DFT results

Q: What does r2SCAN+rVV10 give for wurtzite Al₀.₇₅Sc₀.₂₅N(0001) sandwiched between short-circuited Co(0001) electrodes (8 cation planes thick, ordered alloy with zigzag chains of the rarer cation, hcp Co strained to fit the film, abrupt single-domain model, at the interface that the polarization points toward) (remark: not checked against measurements; an electrode reconstructed)?
A: The area-normalised count of contacts from film scandium to electrode cobalt is 19.5 per nm², the shortest Sc(film)–Co(electrode) distance is 2.54 Å, the average Sc(film)–Co(electrode) contact distance is 3.23 Å, the area-normalised count of contacts from film aluminum to electrode cobalt is 16.7 per nm², the shortest Al(film)–Co(electrode) distance is 2.65 Å and the average Al(film)–Co(electrode) contact distance is 2.70 Å.